At the G0W0@HSE06 level, SrZrO3 (space group Pnma) (on the r2SCAN structure) shows a calculated energy band gap of 6.31 eV. According to RPBE, Pb5S2I6 (space group C2/m) (remark: it relaxed far from the starting structure) has a calculated energy band gap of 1.83 eV. Experimentally, it has an optical gap of 2.0 eV (approximate value, reflection spectra). According to HSE06, corrected for spin-orbit coupling, ScSI (space group Pmmn) has a calculated energy band gap of 2.72 eV. According to G0W0@r2SCAN, BaSn2S5 (space group Pccn) (using the r2SCAN-rVV10 relaxed structure) has a calculated energy band gap of 2.75 eV. In experiments on BaSn2S5 (orthorhombic), the band gap is 2.35 eV (single crystal, approximate value). At the r²SCAN level, orthorhombic cadmium stannate shows a calculated energy band gap of 1.10 eV. At the PBE0 level, cubic RbBH4 (space group F-43m) shows a calculated energy band gap of 8.12 eV. At the HSE06 with spin-orbit coupling level, Na2ZnGe2S6 (space group Cc) (structure relaxed at the r²SCAN level) shows a calculated energy band gap of 3.49 eV. In the lab, Na2ZnGe2S6 (Cc) shows a band gap of 3.25 eV. According to G0W0@HSE06, Tl6SI4 (space group P4/mnc) (on the r2SCAN+rVV10 structure) has a calculated energy band gap of 2.68 eV. In the lab, it shows a band gap of 2.1 eV.